Computed values

* NaPrBiScO6 (Pc): HSE06 (remark: 4f levels left out) computed least direct gap 3.70 eV